At the r²SCAN+rVV10 level, Pca2₁ Hf<sub>0.5</sub>Zr<sub>0.5</sub>O<sub>2</sub> with 3.12% Mn on cation sites, compensated by vacancies on 1.56% of O sites (stress-free, one quasi-random Zr16Hf15MnO63 cell, uniform polarization reversal through the tetragonal structure) shows a volume per cation site (at the transition state) of 33.54 Å³ and a theoretical band gap (at the transition state) of 2.42 eV.
According to r²SCAN+rVV10, polar orthorhombic (Pca21) ZrO2 with Al on 3.12% of the cation sites, Y on 3.12% of the cation sites and compensating vacancies on 1.56% of the O sites (stress-free, one quasi-random Zr30AlYO63 cell, uniform polarization reversal with the polar and spacer layers swapping roles) has a volume per cation site (at the transition state) of 34.21 Å³ and a theoretical band gap (at the transition state) of 4.16 eV.